Computed values

[r²SCAN] SiGe (I213), on the lattice of SiSn: density of states within about 0.4 eV of the Fermi level = 0.136 states/eV per atom
[PBEsol] Ca3TaN3 (#63): mean electron mass = 0.69 m_e
[r²SCAN] Ga2AlNAs2 (#119), at a pressure of 5 GPa: lattice constant a = 3.692 Å, lattice constant c = 15.49 Å, density = 5.195 g/cm³, mean distance to the nearest neighbour = 2.213 Å, shortest distance from N to its first shell of neighbours = 2.067 Å, longest distance from N to its first shell of neighbours = 2.067 Å
[r2SCAN0] Mg2Zn2SeTe3 (#115): calculated smallest direct gap = 3.563 eV
[SevenNet-l3i5 (machine-learned potential)] ScInSb2Te6 (#44): lowest optical phonon at the zone centre (negative if imaginary) = -50.92 cm⁻¹
[PET-MAD-S 1.6 (machine-learned potential)] CaP4 (P21/c): energy of formation = -0.60 eV/atom
[MVS] Fe9SnSi2 (#71): net moment = 1.78 μB/atom
[r²SCAN] Na2SCl4IBr (I4) (remark: doubtful): hole mass (harmonic mean over directions) = 0.687 m_e
[PBEsol] CrRh4 (I4/m), -0.5% uniaxial strain along [100] (remark: without LO-TO splitting): top optical phonon = 236 cm-1
[r2SCAN+SOC] AuAgCu (I4mm): volume = 15.4 Å³/atom
[PET-OMat-S (machine-learned potential)] Ag5Cu3 (P4/mmm), -0.75% uniaxial strain along [110]: volume = 15.5 Å³/atom
[r2SCAN+D3(BJ)] AuAlI4 (#82): volume = 38.1 Å³/atom